DFT results

## lead cadmium tin sulfide Pb2CdSn2S5 (space group R-3m, No. 166)
GGA-PBEsol results
atomic volume: 23.7 Å3/atom